Computed values

| compound | space group | case | method | remark | defect formation energy [eV] |
|---|---|---|---|---|---|
| Al₃PtCa₂ | P6₃/mmc | neutral Al-site vacancy (VAl), 36-atom supercell, referenced to the pure elements | r2SCAN meta-GGA | - | 1.74 |
| HfZrNi4 | F-43m | neutral Hf vacancy, 24-atom cell, from the pure elements | PET-OMat-S (machine-learned potential) | - | 0.66 |
| Ti4ZnN2 | Cmcm | neutral N vacancy, 42-atom cell, from the pure elements | DFT (PBEsol) | - | 4.63 |
| Ba₃As₂P | P6̄2m | neutral O in an interstitial position (Oᵢ), 36-atom supercell, referenced to the pure elements | HSE06 hybrid DFT | doubtful: it includes the strain energy of another functional's geometry | -3.27 |
| BiNbTi₆ | Amm2 | neutral Ti-site vacancy (VTi) (site 2 of 4), 32-atom supercell, referenced to the pure elements | r2SCAN meta-GGA | - | 1.38 |
| TaNbMo2 | Pmmm | neutral Ta-on-Mo antisite (next to 4 Mo and 4 Ta), 32-atom cell, from the pure elements | AM05 | doubtful: it includes the strain energy of another functional's geometry | 0.03 |
| Zn₂CaP₂ | P3̄m1 | neutral Zn-site vacancy (VZn), 30-atom supercell, referenced to the pure elements | r2SCAN meta-GGA | - | 2.47 |
| CuScB | Cmcm | neutral B-site vacancy (VB), 30-atom supercell, referenced to the pure elements | MS-B86bl | doubtful: it includes the strain energy of another functional's geometry | 2.53 |